Calculations on monoclinic Fe2O12Se4Zn (Pc, monoclinic) with HSE06 yield a calculated band gap of 3.48 eV.

Calculations on tetragonal Fe4Pd5Pt (P4/mmm, tetragonal) with r²SCAN yield a calculated band gap of 0.00 eV.